First-principles data

When the reaction O-Hf(C5H5)(NMe2)2* + iPrOH → O-Hf(C5H5)(NMe2)(OiPr)* + HNMe2 (co-reactant's ligand exchange; following O-H* + HfCp(NMe2)3 → O-Hf(C5H5)(NMe2)2* + HNMe2; the grafted Hf is bonded to one O of the surface) on α-cristobalite SiO2(101) with 4.9 single silanols per nm² (1.63 nm² cell) is calculated with rev-vdW-DF2//r²SCAN+rVV10 (remark: r2SCAN+rVV10 missed its lab check on barriers; a higher saddle may lie on the way; a lower path may exist; other bonds change too), the reverse barrier (from the adsorbed products) is 1.14 eV.